Calculated properties

formula; system; method; remark; segregation energy from a substitutional site in bulk Ru (negative if bound) (most stable site) [eV]
Ag at the (20-21)[1-210] symmetric tilt grain boundary in hcp Ru; one solute atom per 0.72 nm²; r2SCAN; this method missed its lab check; -1.02